Calculated properties

Calculations on interstitial O near the interface of amorphous La2O3 on amorphous SiO2 (3.2 Å into the amorphous La2O3 from interface 1, bonded to 4 La + 1 O at charge +2, bonded to 4 La at charge -2, Fermi level at the VBM of amorphous La2O3, against O2 molecules) with r²SCAN (remark: one site in one model; includes a wider rearrangement of the stack; its depth differs with its charge; not checked against measurements) yield a formation energy (charge -1) of 0.91 eV.
Calculations on interstitial O near the interface of Si4O5N2 on Si(001) (0.1 Å into the amorphous Si4O5N2 from interface 1, bonded to 2 Si at charge 0, bonded to 2 Si at charge -2, Fermi level at the VBM of Si, against O2 molecules) with HISS (remark: one site in one model; not checked against measurements) yield a formation energy (charge 0) of -4.20 eV.
With HISS, we obtain for near-interfacial Na_i defect in a SiO2/Si3N4 stack (4.8 Å into the amorphous Si3N4 from interface 2, bonded to 1 H + 3 N at charge +1, Fermi level at the VBM of amorphous Si3N4, against bcc Na) (remark: one site in one model; a hybrid's energy for a metal is a doubtful reference; not checked against measurements) a formation energy (charge +1) of -4.20 eV.
With RPBE//rev-vdW-DF2, we obtain for CHC(CH)O adsorbed on Al/Ru-terminated RuAl(110) (remark: the same calculation in rev-vdW-DF2 missed its lab check) a formation energy (against CH4(g), H2O(g) and H2(g)) of 4.78 eV.
With r²SCAN, we obtain for interstitial O near the interface of amorphous Al2O3 on amorphous InGa3Zn2O8 (2.2 Å into the amorphous InGa3Zn2O8 from interface 1, bonded to 1 Al + 1 In + 1 Zn at charge +2, bonded to 2 Al + 1 Ga + 1 Zn at charge -2, Fermi level at the VBM of amorphous InGa3Zn2O8, against O2 molecules) (remark: one site in one model; the defect moves or rebonds away from this site; not checked against measurements) a formation energy (charge +1) of 0.15 eV.
Calculations on an interstitial O2 molecule in amorphous In-Ga-Zn oxide (In:Ga:Zn = 5:1:3) (at a site beside a void where it rests at charge 0 as a triplet O2 molecule, with O bonded to Zn at 2.18 Å, Zn at 2.28 Å, and O bonded to In at 2.60 Å, Fermi level at the conduction band minimum, against O2 gas) with HISS (remark: a learned potential made the glass; not checked against measurements, and a related check on crystals missed; without dispersion; one site in one model) yield a formation energy (charge -1) of -0.06 eV and a formation energy (charge -2) of -0.63 eV.
Calculations on atomic hydrogen adsorbed on the Mo(321) surface with 2.4 preadsorbed acetylacetonate ligands per nm² (1.67 nm² cell, acac: acetylacetonate) with RPBE//rev-vdW-DF2 (remark: the same calculation in rev-vdW-DF2 missed its lab check on clean surfaces) yield a formation energy (against H2(g)) of -0.62 eV.
With optB88-vdW//rev-vdW-DF2, we obtain for Ir(CO)3* on CH3C-precovered Ir(111), 6.2 CH3C nm⁻² (1.61 nm² cell) (remark: the same calculation in rev-vdW-DF2 missed its lab check on clean surfaces) a formation energy (against Ir(s), CH4(g), H2O(g) and H2(g)) of 4.15 eV.
With HSE06, we obtain for oxygen vacancy in amorphous In–Si–Zn–O (In:Si:Zn = 3:1:2) (mean over 3 sites with 2 In + 2 Zn around the O site, Fermi level at the conduction band minimum, against ½O2) (remark: a learned potential made the glass; not checked against measurements) a formation energy (charge +2) of 2.80 eV.
Calculations on CH3C(O)CHC(CH2)O adsorbed on Al-terminated NiAl(100) with rev-vdW-DF2 (remark: this method missed its lab check) yield a formation energy (against CH4(g), H2O(g) and H2(g)) of 1.42 eV.
With HSE06, we obtain for an O vacancy near the interface of Al2O3 on Si(001) (0.5 Å into the amorphous Al2O3 from interface 2, the lower (001) face of Si against Al2O3, at a site bonded to 1 Al + 1 Si, Fermi level at the VBM of Si, against O2 molecules) (remark: one site in one model; includes a wider rearrangement of the stack; not converged with the cell's size; a lower structure may be missing; not checked against measurements) a formation energy (charge +2) of 5.35 eV.
With rev-vdW-DF2, we obtain for CH2OH adsorbed on Rh(111) precovered with 1.3 hfac per nm² (1.57 nm² cell, hfac: hexafluoroacetylacetonate) (remark: this method missed its lab check on clean surfaces) a formation energy (against CH4(g), H2O(g) and H2(g)) of 0.56 eV.